Q: What does r2SCAN give for pyrite-type OsSe2?
A: The unit cell dimension a is 5.980 Å.
In the lab, it shows a = 5.945 Å (pyrite type).

Q: What does r2SCAN0 give for olivine-type Mg2GeSe4?
A: The calculated energy band gap is 3.4 eV.
As measured, it has a band gap of 2.02 eV (orthorhombic, single crystal).